{"formula": "interstitial H in amorphous Ga-Zn oxide (Ga:Zn = 1:5)", "case": "charge +1, as a hydroxyl whose O is bonded to Zn at 2.00 Å, Zn at 2.11 Å, Zn at 2.14 Å, with the next O 2.16 Å from H", "xc": "r2SCAN", "remark": "a learned potential made the glass; this method's wavenumbers just missed their lab check", "harmonic O-H stretching frequency [1/cm]": 3610, "O-H bond length [Å]": 0.972, "net Bader charge of H [e]": 0.57}
{"formula": "the gas-phase dissociation ZrOF2 → ZrF2 + O", "xc": "PBE0-D3(BJ)//ωB97X-D3(BJ)", "remark": "not checked against measurements; a ground state's spin is unsure", "bond dissociation energy at 0 K [eV]": 7.29}
{"formula": "HF precursor or reactant on an unpassivated cubic TaN (100) surface, distorted", "case": "coverage 0.65 per nm², reacted: split into F (on Ta) and H (on Ta), 1 F-H bond opened", "xc": "RPBE", "remark": "the same calculation in r2SCAN+rVV10 missed its lab check; the thin slab distorts; the surface is metastable, as it has a lower form", "adsorption energy with surface reaction, referenced to the gas-phase molecule (exothermic negative) [eV]": -2.22}
{"formula": "amorphous 1:3:2 indium-gallium-zinc oxide", "case": "Zn atom (bonded to 5 O; to 3 O without the defect; 2.40 Å from the defect) at an O vacancy (charge +2; the missing O was bonded to 1 In, 1 Ga and 1 Zn; nearest metals Zn at 2.4 Å, In at 2.5 Å, Ga at 2.8 Å, Zn at 3.1 Å and Zn at 3.3 Å)", "xc": "HSE06 on r2SCAN geometries", "remark": "such values missed their lab check; a learned potential made the glass", "nuclear quadrupole coupling constant C_Q of ⁶⁷Zn [MHz]": 22.0}